Crystal; Space group; System; Functional; Remark; Result
α-quartz SiO2; P3221; O_i defect, in its lowest form at each charge; HSE06; "the supercell may bias an open shell's anisotropy; not checked against measurements"; "minimum eigenvalue of the elastic dipole tensor P(q = -1), electron chemical potential at the VBM (positive for a defect that expands the host) -2.7 eV; second-largest principal value of the elastic dipole tensor Pij at q = -1 with the Fermi level at the valence band edge (positive sign for expansion) 0.4 eV; largest principal elastic dipole component, q = -1, Fermi level referenced to and set at the VBM (positive sign for lattice dilation) 7.2 eV"
bare W(110); -; "reaction Ru(tmm)(CO)3 → C7H5O3Ru* + H* (by C-H scission; Ru(tmm)(CO)3 = tricarbonyl(trimethylenemethane)ruthenium) at a full inhibitor layer of ethanol (bound by EtOH → C2H5O* + ½ H2; 6.7 per nm²), less one molecule per cell,, 1.48 nm² cell, gas at 10 Pa"; transition-state theory on optB88-vdW//r2SCAN+rVV10; "not checked against measurements; other bonds change too; the inhibitors move aside, over an unknown barrier; the reference layer relaxed to a lower form; with estimated vibrations"; "Arrhenius Ea of the reaction from the adsorbed state at 250 °C 0.69 eV; log10 k_fwd (k_fwd in s⁻¹, adsorbed reactant) at 250 °C 3.7; base-10 logarithm of the reverse rate coefficient in s⁻¹ at 250 °C 10.2; decadic logarithm of the reaction probability per incident molecule at 250 °C -11.0"
a 6-atom Pd cluster on Mo(110); -; unreacted with the surface; PBEsol; the same calculation in r2SCAN+rVV10 missed its lab check; energy of the heaped or upright form less the flat-lying form 1.69 eV
16-formula-unit anatase TiO2 cell containing 1 Al_Ti and 1 F_O; -; lowest arrangement found, stress-free, space group Pm; DD-PBE0 on r2SCAN+rVV10 geometries; not checked against measurements; calculated bandgap 3.61 eV
non-crystalline Si3N4 with 4.3 surface NH2 and 4.3 surface NH per square nanometer; -; "reaction [C4H10O3Si]H* + Hf(NMe2)4 → [C4H10O3Si]Hf(NMe2)3* + HNMe2 (Hf(NMe2)4 = tetrakis(dimethylamido)hafnium) at a full inhibitor layer of butyltrihydroxysilane (bound by Si(nBu)(OH)3 + NH2* → SiC4H11O3* + NH3; 3.4 per nm²), 1.16 nm² cell"; r2SCAN+rVV10; "one patch of a glass that a learned potential made; the slab has a lower form"; "Bader atomic charge of the O atom taking part in the reaction, at the transition state -1.53 e; Bader atomic charge of the H atom taking part in the reaction, at the transition state 0.56 e; Bader atomic charge of the Hf atom taking part in the reaction, at the transition state 2.42 e; Bader atomic charge of the N atom taking part in the reaction, at the transition state -1.25 e"
gas-phase reaction Zn(allyl)2 → Zn(allyl) + allyl; -; -; a collision-limit estimate on CCSD(T)//PBE0-D3(BJ); "not checked against measurements; the program warned about an electronic state"; "maximum possible log10 k∞ at 200 °C, k∞ in s⁻¹ -8.2; maximum possible log10 k∞ at 300 °C, k∞ in s⁻¹ -3.4; maximum possible log10 k∞ at 400 °C, k∞ in s⁻¹ 0.0"
Nb; Im-3m; P on Nb's site at the coherent twin boundary on (112), after sliding sideways from the ideal structure; PBEsol on r2SCAN geometries; "not checked against measurements; the reference site may not be converged"; "segregation energy at the site closest to the fault plane (negative = bound) -0.198 eV; segregation energy at the lowest-energy site near the fault (negative = bound) -0.218 eV"
CH3CH2CH2CH3_ads → CH3CH2CH2CH2_ads + H_ads on silicon-terminated tetragonal WSi2(112); -; -; rev-vdW-DF2; this method missed its lab check; "forward barrier Ea,fwd, referenced to the adsorbed reactant 1.33 eV; transition-state energy referenced to the vapor-phase reactant 0.93 eV"
non-polar orthorhombic (Pbcn) HfO2 with Ce on 12.5% of the cation sites, with the dopants clustered on neighbouring sites; -; stress-free, Hf28Ce4O64 cell; PBEsol; -; "pseudocubic short-axis length 4.994 angstrom; pseudocubic lattice parameter bpc, with apc ≤ bpc ≤ cpc 5.218 angstrom; largest of the three pseudocubic cell lengths 5.667 angstrom"
solution-phase reaction H2O + SiH2(OH)(PH2) → SiH2(OH)2 + PH3 (solvent: water); -; undissociated molecules at 1 mol/L in pure water, no explicit solvent; ωB97M-V/C-PCM//B3LYP-D4; checked against only a few measurements; reaction Gibbs energy ΔrG at 25 °C -93.8 kJ/mol
beta-Ga2O3; C2/m; Al on Ga's site next to interstitial O, in its lowest form at each charge; HSE06; not checked against measurements; "change in defect formation energy at -1.5% volumetric strain under hydrostatic deformation, charge state -2, Fermi level at the VBM 102 meV; change in defect formation energy at +1.5% volumetric strain under hydrostatic deformation, charge state -2, Fermi level at the VBM -103 meV; formation energy change ΔE_form at the VBM for defect charge -2 (uniaxial stress ∥ [100], -1% strain) -111 meV; formation energy change ΔE_form at the VBM for defect charge -2 (uniaxial stress ∥ [100], +1% strain) 111 meV"
amorphous multicomponent oxide with In, Ga and Zn cations in a mole ratio of 4:1:1; -; In atom (bonded to 4 O at 2.02 to 2.12 Å), defect-free, quenched sample 1; r2SCAN with semicore states; "such values missed their lab check, which had only other elements; a learned potential made the glass"; C_Q(¹¹⁵In) 219 MHz
gas-phase reaction Al(CH3CH(CH2)CH3)2(Me-amd) → Al(CH3CH(CH2)CH3)(Me-amd)(CH2) + CH3CHCH3; -; Me-amd: N,N'-dimethylacetamidinate; rev-vdW-DF2//PBE0-D3(BJ); not checked against measurements; reaction enthalpy at 298 K 330.4 kJ/mol
reaction Ti(CH3CH(CH3)O)4* → Ti(CH3CH(CH3)O)3(CH3C(CH3)O)* + H* on Si-terminated C49-TiSi2(021) (axes a < c < b); -; -; RPBE//rev-vdW-DF2; this method puts whole depositions too far uphill; reaction energy for separately adsorbed reactants and products -0.28 eV
monoclinic HfO2; P21/c; Se_O defect, in its lowest form at each charge; DD-r2SCAN; not checked against measurements; "(2+/0) charge transition level above the VBM 2.62 eV; pressure dependence of the (+2/0) level above EV, d(ET − EV)/dP -9 meV/GPa; linear pressure coefficient of E_CBM − ε(+2/0) 17 meV/GPa"
ion-pair production in the gas phase (e + InH(OH) → InH⁺ + OH⁻ + e); -; -; PBE0-D3(BJ)//ωB97X-D3(BJ); not checked against measurements; Eth (thermochemical, 0 K) 8.74 eV
organosilicate glass (SiCOH) with CH3/Si = 2/3 (Si27C18O45H54 model); -; reaction Si-CH3 + NH3 → Si-NH2 + CH4 of one molecule with one Si-CH3 bond, at one 1.83 Å bond picked for a low product, with the attacked Si bonded to 3 O and 1 C, and the leaving C to 3 H and 1 Si at angles of 110°, 111° and 113° to the bond; transition-state theory on r2SCAN+rVV10; "not checked against measurements; the glass is a bond-switching model; no tunnelling or back reaction"; "log10 of the attempt frequency in s⁻¹ at 25 °C, including the zero-point energy factor 13.3; log₁₀ of the elementary-step rate constant in s⁻¹ once the molecule has reached the bond, at 400 °C -4.1; log10 of the number of reactions per bond per second at 400 °C when equilibrated with the gas at 1 bar -9.1; log10 of the attempt frequency in s⁻¹ at 400 °C, including the zero-point energy factor 12.1; log₁₀ of the elementary-step rate constant in s⁻¹ once the molecule has reached the bond, at 900 °C 2.4; log10 of the number of reactions per bond per second at 900 °C when equilibrated with the gas at 1 bar -2.9"
hydrogenated amorphous silicon carbonitride (SiCN:H) with 39% H (modelled as Si36N22C28H54); -; reaction Si-H + HF → Si-F + H2 of one molecule with one Si-H bond, at one 1.5 Å bond picked as typical, with the attacked Si bonded to 1 H, 1 N and 2 C, and the leaving H to 1 Si; r2SCAN+rVV10; "not checked against measurements; the glass is a bond-switching model"; initial-state energy (molecule next to the bond) referenced to the free gas and the bare glass -0.40 eV
isolated neutral C–Ni diatomic system; -; lowest electronic state found, head-on collision, by centre-of-mass energy; scalar-relativistic r2SCAN; not checked against measurements; "distance of closest approach at 1000 eV 0.342 angstrom; distance of closest approach at 3000 eV 0.2119 angstrom"
bare TiN(111), ending in Ti; -; removal of one surface atom as Ti(g), 0.93 nm² cell; RPBE//r2SCAN+rVV10; "not checked against measurements; an upper bound; its electronic state is in doubt"; minimum removal energy over the sites sampled, any ligands coming from the surface 6.37 eV
interstitial Mg in amorphous MgAl2O4; -; charge +2, Fermi level at mid-gap, mean over cells' lowest sites; DD-PBE0 on r2SCAN geometries; "not checked against measurements; a learned potential made the glass"; solution energy relative to an isolated Mg atom -4.15 eV
isolated neutral B–Kr diatomic system; -; lowest electronic state found, classical scattering by the repulsive part of the potential, by centre-of-mass energy; scalar-relativistic CCSD(T); not checked against measurements; "momentum-transport cross section for collisions at 100 eV 2.53 Å²; momentum-transport cross section for collisions at 300 eV 1.32 Å²; momentum-transport cross section for collisions at 1000 eV 0.569 Å²; momentum-transport cross section for collisions at 3000 eV 0.229 Å²"
the gas-phase dissociation GeMe(OH) → Ge(OH) + CH3; -; -; CCSD(T)//ωB97X-D3(BJ); not checked against measurements; bond dissociation energy at 0 K 2.79 eV
rhombohedral LaAlO3; R-3c; Sn on Al's site; HSE06; "a further charge may be stable; this method missed its lab check"; "highest stable defect charge state 1 e; lowest stable defect charge state 0.00 e"
gas-phase reaction GaCl2(NEtMe) → GaCl2(NHMe) + C2H4; -; -; ωB97M-V//PBE0-D3(BJ); not checked against measurements; "single-step barrier height in enthalpy at 298 K 311.6 kJ/mol; ΔG‡ (298 K, 1 bar), one step 313 kJ/mol; ΔG‡ (500 K, 1 bar), one step 313 kJ/mol; ΔG‡ (700 K, 1 bar), one step 314 kJ/mol"
tetragonal rutile SnO2; -; O_i defect, charge +1, C1 but nearly C2 symmetry, local vibrational mode: the 2nd highest of 2, in a phonon gap; r2SCAN; its lab check passed, but had no case like this; "Δω_harm (¹⁶O → ¹⁸O at the defect O) -8.7 1/cm; isotopic shift in harmonic frequency on substituting ¹⁸O for ¹⁶O at a site 1.33 Å from the defect's O -11.5 1/cm"
amorphous multicomponent oxide with In, Ga and Zn cations in a mole ratio of 1:1:4; -; "O atom (bonded to 1 Ga and 3 Zn; 2.89 Å from the defect) at interstitial H (charge -1; as a hydroxyl; nearest metals Zn at 2.4 Å, Zn at 2.6 Å, Zn at 2.6 Å, Ga at 2.7 Å and In at 2.7 Å)"; HSE06 on r2SCAN geometries; "such values missed their lab check; a learned potential made the glass; the structure isn't a minimum in HSE06; it may ionize in a larger cell; metals trap two of the electrons, and in HSE06 such forms are almost never as stable as charge +1"; NQCC C_Q for ¹⁷O 2.56 MHz
CH3C(O)NCH2 adsorbed on Rh(111); -; -; rev-vdW-DF2; this method missed its lab check on binding energies; "harmonic Gibbs free energy of adsorption at 10 Pa and 200 °C -0.98 eV; harmonic Gibbs free energy of adsorption at 10 Pa and 300 °C -0.67 eV; harmonic Gibbs free energy of adsorption at 10 Pa and 400 °C -0.37 eV"
gas-phase dissociative electron attachment e⁻ + Zn(OSiMe3)2 → Zn(OSiMe3) + OSiMe3⁻; -; -; PBE0-D3(BJ)//ωB97X-D3(BJ); not checked against measurements; Eth (thermochemical, 0 K) 1.52 eV
CaGa2Al2; I4/mmm; r2SCAN structure; r2SCAN with spin–orbit coupling + Boltzmann transport with a constant relaxation time; "the same calculation in r2SCAN missed its lab check on Hall coefficients for a constant mean free path; the mean Hall coefficient's sign depends on the scattering that is assumed; so anisotropic that a polycrystal's value can lie far from the mean"; "normal Hall coefficient at 295 K (low field along a, negative for n-type conduction) 2.84 ×10⁻¹⁰ m³/C; ordinary Hall resistivity per unit field ρH/B at 295 K for weak B along c (negative for electron-like conduction) -2.09 ×10⁻¹⁰ m³/C; direction-averaged ordinary low-field Hall coefficient RH at 295 K (negative for electrons) 1.19 ×10⁻¹⁰ m³/C"
hexagonal wurtzite GaN with a cation-site Mg fraction of 2.08% and an anion-site O fraction of 2.08%; -; stress-free, one quasi-random Ga47MgN47O cell, uniform polarization reversal through the layered hexagonal structure; PBEsol; not checked against measurements; "polarization switching barrier 447.0 meV per formula unit; E_reversed − E_initial (dopants fixed in place) 0.0 meV per formula unit"
amorphous InGaZnO4 with 6.9 OH per nm²; -; "C atom (in C5HF6O2; bonded to H and 2 C) of reacted hexafluoroacetylacetone (enol) (split into C5HF6O2 (on Ga) and H (on O)), coverage 0.86 per nm²"; HSE06 ΔSCF on r2SCAN+rVV10 geometries; "its lab check passed, but had no case like this; one small patch, and a learned potential made the glass; the surface is metastable, as it has a lower form; other products may be lower; less sure, as electrons probably drifted into a level that the hole pulls down"; binding energy Eb of the carbon 1s level with respect to the vacuum level of the surface without adsorbates (calibrated to one measured line) 290.21 eV